DFT results

When Ir3RhIn4 (Im-3m) is calculated with r²SCAN+SOC (remark: doubtful: the cell and its end members may not have kept one structure), the formation energy referenced to the Pm$\bar{3}$m phases of RhIn and IrIn is -3.167 meV atom⁻¹.